Computed values

- CuCl2(001) surface, reaction Cu* + 2 Cl* + 2 PMe3(g) → Cu vacancy + CuCl2(PMe3)2(g) at a top Cu atom (originally bonded to 4 Cl), periodic surface cell, 1.67 nm² in area: HSE06-D3(BJ)//r2SCAN+rVV10 (remark: not checked against measurements; a lower magnetic state may exist; its electronic state is in doubt) ΔE_rxn per atom removed (overall reaction) 0.72 eV
- one Ir atom on free-standing pristine hexagonal bilayer SiO2: RPBE on r2SCAN+rVV10 geometries (remark: not checked against measurements; the top is a crossing of two electronic states; a trap on the path costs more to leave; assumes that the spin changes freely) activation energy for penetration of the sheet from the site where it lands 0.86 eV
- CH3N(CH3)CH2CH2NCH3* → CH3N(CH3)CH2CHNCH3* + H* on the Si-terminated CoSi2(111) surface: harmonic transition-state theory on r2SCAN+rVV10//rev-vdW-DF2 (remark: the same calculation in rev-vdW-DF2 missed its lab check on barriers) decadic logarithm of the forward rate coefficient in s⁻¹ at 200 °C 5.1, decadic logarithm of the forward rate coefficient in s⁻¹ at 300 °C 6.6, decadic logarithm of the forward rate coefficient in s⁻¹ at 400 °C 7.7, log10 of the backward rate constant in site⁻¹ s⁻¹ at 300 °C and unit coverages 5.6
- diamond cubic Si (Fd-3m), Ga on Si's site next to interstitial Fe, charge 0, spin 3/2, about C3v symmetry, nucleus: Ga with 4 Si at 2.33 to 2.44 Å and 1 Fe at 2.49 Å, part of the defect, 2.49 Å from the atom with the most spin: PBEsol on HSE06 geometries (remark: the isotropic part lacks core polarization) Fermi contact term for ⁶⁹Ga -10.1 MHz, anisotropic part (A∥ − a_iso)/2 of the ⁶⁹Ga hyperfine interaction -3.92 MHz
- dissociation of Al(CH3CH(CH2)CH3)Cl* into Al(CH3CH(CH2)CH3)* and Cl* on Al/Ir-terminated IrAl(110): rev-vdW-DF2 (remark: this method missed its lab check) barrier height from the adsorbed reactant to the transition state 0.23 eV
- an As dangling bond (backed by one Al, one Ga and one In) near the interface of Al2O3 on As-terminated In0.5Ga0.5As(001), 1.0 Å into the In0.5Ga0.5As from interface 2, the lower As-terminated (001) face of In0.5Ga0.5As against Al2O3, total charge 0, reaction: As-H + H2O → As-OH + H2: r2SCAN+rVV10 (remark: one path at one site in one model; an end point may not be fully relaxed; the end is hardly a minimum; more than one step, with one saddle converged; not checked against measurements) Ea,rev 0.02 eV
- amorphous indium gallium zinc oxide with an atomic ratio of In:Ga:Zn = 5:1:6, O atom (bonded to 1 In, 1 Ga and 2 Zn; 3.44 Å from the defect) at an O vacancy (charge 0; the missing O was bonded to 2 In and 2 Zn; nearest metals In at 1.6 Å, Zn at 1.8 Å, Zn at 2.1 Å, In at 2.3 Å and Ga at 3.7 Å): LAK on r2SCAN geometries (remark: such values missed their lab check; a learned potential made the glass) ¹⁷O quadrupolar coupling constant C_Q -0.83 MHz
- Cl in place of Al at the RuAl(110) / 3C-SiC(111) (Si-terminated) coincidence interface, one solute per 1.64 nm² of interface, lattice-matched at 13:20 surface cells with a 16.1° twist, mismatch strain of 0.8% and -1.3% taken up by SiC: PBEsol (remark: the same calculation in r2SCAN missed its lab check; an idealized interface, with no sites tried inside the SiC) Rice-Wang embrittlement energy per solute atom, signed negative for embrittlers and positive for cohesion enhancers, solute ending up on the RuAl fracture surface -0.95 eV
- tetragonal Al3Ti (I4/mmm, #139), Al randomly substituted for Ti, 3.1 point defects per 100 sites of the D0₂₂ lattice, corresponding to 12% of the titanium sites: PBEsol atomic RMSD from ideal lattice sites 0.05 Å, largest principal strain against the perfect crystal at equal volume (in any cell, uncertain by up to 2 points) 1.4 %
- Ge(001)-2x1 with a chemisorbed H layer, band of the scissor of GeH2 bonded to two Ge (2 modes per cell) at the reacting site before the step H* + H* → H2(g) (with both atoms from the first of two neighbouring top atoms that aren't dimerised (GeH-H and GeH-H); each site atom also has an outer H), computational cell 2.6 nm² in area: PBEsol (remark: not checked against measurements) IR intensity per cell with the field normal to the surface 17 km/mol
- H_i in a melt-quenched a-InGaZnO4 model, dT/dt = -270 K/ps during the quench, structure 2, 168 atoms per cell: HISS + transition-state theory with r2SCAN prefactors (remark: a learned potential made the glass; the activation energy is too high, to judge by measurements) log10 of the defect diffusivity in cm²/s, charge +1, 100 °C -19.5, log10 of the defect diffusivity in cm²/s, charge +1, 200 °C -15.8, log10 of the defect diffusivity in cm²/s, charge +1, 300 °C -13.4, log10 of the defect diffusivity in cm²/s, charge +1, 400 °C -11.7
- an isolated pair of neutral Ti and As atoms, lowest electronic state found, spin-unrestricted: scalar-relativistic CCSD(T) (remark: less sure, as one determinant describes the pair poorly; unlike r2SCAN's) twice the total spin projection (2S_z) at 1.6 Å 1
- freestanding (011)-oriented ZrO2 thin film 8 cation layers thick, cut from the ferroelectric orthorhombic Pca2_1 phase, c is the polar axis, NH on O sites at 1 per 38 Å² on each surface, faces assigned from the as-cleaved polarization: HSE06 on r2SCAN+rVV10 geometries (remark: not checked against measurements; the film left that phase as it relaxed, and what it became depends on the search; rough, as the bare film leaves this phase) E(products) − E(reactants) per O replaced by NH when the bare slab reacts with NH3 and liberates H2O 1.175 eV
- Al(111) with a terrace Br density of 0.9 per nm², etch step *Al + *Br → AlBr(g) (the Al is an adatom, and takes Br from the terrace), periodic surface cell, 1.10 nm² in area: RPBE//r2SCAN+rVV10 (remark: not checked against measurements; the saddle may be that of another motion) reaction barrier with respect to the path's starting point 0.02 eV, barrier for the reverse step, starting from the adsorbed products 0.20 eV, largest cumulative energy rise from any state to a later one on the reaction and desorption pathway 0.76 eV
- amorphous indium gallium zinc oxide with an atomic ratio of In:Ga:Zn = 2:2:1, In atom (bonded to 6 O and 1 H; to 6 O without the defect; 2.17 Å from the defect) at interstitial H (charge -1; as H on metal; nearest metals In at 2.0 Å, Ga at 2.1 Å, In at 2.2 Å, Ga at 2.6 Å and Ga at 3.0 Å): LAK on r2SCAN geometries (remark: such values missed their lab check, which had only other elements; a learned potential made the glass; usually not the lowest form at this charge) ¹¹⁵In NMR quadrupolar coupling parameter C_Q -279 MHz
- cubic Li2PdSb (F-43m, #216), r2SCAN lattice parameters and atomic positions: r2SCAN + Boltzmann transport with a constant mean free path (remark: this method missed its lab check) nH(295 K) from the magnitude of the mean Hall coefficient 2.45 ×10²² cm⁻³, Hall mobility per nm of mean free path at 295 K 2.17 cm²/(V s)
- (0001)-oriented 4H-SiC whose topmost Si atoms each carry one chemisorbed H, reaction Si-H* + HfCl4 → Si-Cl* + HfHCl3, 0.98 nm² of surface per supercell: r2SCAN+rVV10 (remark: not checked against measurements; on the hexagonally stacked one of this polytype's two terraces; other bonds change too) ΔEr for forming the adsorbed products from the non-interacting reactants 0.82 eV, ΔE_rxn (separated reactants → separated products) 1.05 eV, product desorption energy 0.23 eV
- HCHO on Pt(111): rev-vdW-DF2 (remark: this method missed its lab check on binding energies) Gibbs free energy change on adsorption (harmonic) at 200 °C and 10 Pa 0.61 eV, Gibbs free energy change on adsorption (harmonic) at 300 °C and 10 Pa 0.87 eV, Gibbs free energy change on adsorption (harmonic) at 400 °C and 10 Pa 1.13 eV
- the gas-phase reaction TaMe5 + NH3 → TaMe4(NH2) + CH4: transition-state theory on ωB97M(2)//PBE0-D3(BJ) (remark: not checked against measurements; the barrier from the reactants' complex may be much higher) log10 of the pseudo-first-order rate constant in s⁻¹ at 100 Pa of co-reactant and 200 °C -2.0, log10 of the pseudo-first-order rate constant in s⁻¹ at 100 Pa of co-reactant and 300 °C -1.2, log10 of the pseudo-first-order rate constant in s⁻¹ at 100 Pa of co-reactant and 400 °C -0.6
- reaction of adsorbed MoO(OH) with adsorbed H to form adsorbed MoO and adsorbed H2O on the Si-terminated (112) surface of MoSi2 in the tetragonal structure: harmonic transition-state theory on rev-vdW-DF2 (remark: this method missed its lab check on barriers; the saddle is only one stage's, and another may be higher; DFT didn't follow the whole path) log10 k_fwd (s⁻¹ per site, unit coverages) at 200 °C -3.0, log10 k_fwd (s⁻¹ per site, unit coverages) at 300 °C -0.3, log10 k_fwd (s⁻¹ per site, unit coverages) at 400 °C 1.6, log10 of the backward rate constant in site⁻¹ s⁻¹ at 300 °C and unit coverages 10.0
- aqueous conversion of [Ga(C3H6NO3)(H2O)4]²⁺ (octahedral, singlet, ligand bound by 1 amine N and 1 carboxyl O, protonated at alcohol O) to [Ga(C3H7NO3)(OH)(H2O)4]²⁺ (octahedral, singlet, ligand bound by 1 carboxyl O, protonated at alcohol O and amine N), balanced by liquid water; ligand, in any protonation state: L-serinate: ωB97M-V/SMD//B3LYP-D4 with no outer waters (remark: not checked against measurements) standard Gibbs energy change (ΔG°, 25 °C) 14.0 kJ/mol
- β-Si3N4 (P6_3/m, #176), pair made of a Si monovacancy and a N monovacancy, 3-fold Si-coordinated N site, mean distance 1.73 Å, total magnetic moment 3 μB for q = +2 and 2 μB for q = +1: DD-r2SCAN (remark: the same atoms are lower as another defect; the spin is unsure) ΔQ (+2/+1) 1.25 amu^½ Å, maximum ionic displacement between the +2 and +1 charge states 0.16 Å
- aqueous [Cu(C5H8NO2)(H2O)], distorted T-shaped, singlet, ligand bound by 1 amine N and 1 carboxyl O; ligand, in any protonation state: L-prolinate: B3LYP-D4/C-PCM with no outer waters O–H bond length for the most positively charged H 0.972 Å, vibrational zero-point energy 416.0 kJ/mol, CN(Cu) 3
- hydroxylated α-Al2O3(0001), with 15.3 bridging OH per nm², reaction O-H* + Zr(NMe2)4 → O-Zr(NMe2)3* + HNMe2 (first ligand exchange), 1.37 nm² cell: rev-vdW-DF2//r2SCAN+rVV10 (remark: not checked against measurements) ΔE_ads before reaction (negative if bound) -1.12 eV, ΔE_rxn from the separated reactants to the separated products -1.88 eV, energy of the adsorbed products relative to the separated reactants, before desorption -1.63 eV